tetragonal RhCuAl<sub>4</sub> in I422, no. 97, uniaxially strained by +2% along [110]; LDA (VWN); density of electronic states g(E) within roughly 0.2 eV on either side of the Fermi level: 0.412 states/eV per atom
ZrNb3C4 in R-3m, +2% biaxial strain in the (0001) plane, other dimensions held; optB88-vdW; calculated band-gap energy: 0.00 eV